| compound | symmetry | method | result |
|---|---|---|---|
| Ag6Zn3Ga2 | P-1 | r2SCAN meta-GGA | intraband plasma frequency 6.26 eV; root-mean-square Fermi velocity 10.0 ×10⁵ m/s; electrical resistivity times electron MFP 13.5 ×10⁻¹⁶ Ω m²; ω_p,min 5.21 eV; highest plasma frequency ω_p in any direction 6.74 eV; product of bulk resistivity and mean free path (ρ_0λ) along the optimal axis 11.5 ×10⁻¹⁶ Ω m² |
| VFe4Pd | F-43m | r2SCAN meta-GGA | intraband plasma frequency 3.63 eV; root-mean-square Fermi velocity 3.54 ×10⁵ m/s; electrical resistivity times electron MFP 15.4 ×10⁻¹⁶ Ω m²; transport spin polarization 34 % |
| CeRu2Al10 | Cmcm | r2SCAN meta-GGA | intraband plasma frequency 1.25 eV; root-mean-square Fermi velocity 2.02 ×10⁵ m/s; electrical resistivity times electron MFP 71.4 ×10⁻¹⁶ Ω m²; ω_p,min 1.17 eV; highest plasma frequency ω_p in any direction 1.34 eV; product of bulk resistivity and mean free path (ρ_0λ) along the optimal axis 63.4 ×10⁻¹⁶ Ω m² |
| NiCuZnGa | F-43m | r2SCAN meta-GGA | intraband plasma frequency 8.14 eV; root-mean-square Fermi velocity 9.82 ×10⁵ m/s; electrical resistivity times electron MFP 7.32 ×10⁻¹⁶ Ω m² |